Within HSE06 on r2SCAN geometries, an O atom (bonded to 1 In, 1 Ga and 1 Zn at 1.83 to 2.08 Å) in low-density amorphous InGaZnO<sub>4</sub> (4.75 g/cm³) (defect-free, quenched sample 1) (remark: such values missed their lab check; a learned potential made the glass) is found to have a ¹⁷O NMR quadrupolar coupling parameter C_Q of 4.54 MHz.